DFT results

uncovered, distorted (100) face of TaN in its cubic phase, surface Ta atom (bonded to 5 N, and to N of the adsorbate; 0.4 Å below the adsorbate-free surface's top heavy atom; one of 2 alike) beside intact adsorbed HfCp(NMe2)3, coverage 0.65 per nm² / r2SCAN ΔSCF on r2SCAN+rVV10 geometries (remark: its lab check passed, but had no case like this; the thin slab distorts; the surface is metastable, as it has a lower form; the slab is probably too thin, so it may be 0.4 eV off; its calibration, in a metal, may not carry over; a bond of the surface opens) / Ta 4f7/2 BE (vs. E_F, one-point calibration to experiment) 23.83 eV